First-principles data

| compound | space group | case | method | remark | atomic volume [Å^3/atom] |
|---|---|---|---|---|---|
| Ga3Al2N2Sb3 | R3m | - | HSE | - | 21 |
| HfZr2Cu | P4/mmm | biaxially strained by -0.8% in the (001) plane | PET-OMat-S (machine-learned potential) | - | 20 |
| HgZn2Se3 | C2 | - | Stillinger-Weber (force field) | - | 23 |
| B2 PdAl | Pm-3m | biaxially strained by -1.2% in the (001) plane | HISS | doubtful: the k-mesh, or the interpolation on it, may be too coarse | 14 |
| ZrGaSe | P4/nmm | - | HSE | - | 19 |
| BaMgHfSe4 | P4/nbm | - | GGA-PBEsol | - | 31 |
| KCaBr3 (potassium calcium bromide) | Cmcm | - | r²SCAN | - | 32 |
| r-boron monosulfide | R-3m | - | rev-vdW-DF2 | - | 14 |
| CuAgB2S2Se2 | C2 | biaxially strained by +0.8% in the (010) plane | DFT-LDA | - | 16 |
| Sc3Os3Ge2Si | P-62m | - | MACE-MPA-0 (machine-learned potential) | - | 16 |
| ordered SnS0.4Se0.6 | R-3m | - | HSE | - | 26 |
| NaGaAs | C2/m | biaxially strained by -1% in the (001) plane | BEEF-vdW | - | 24 |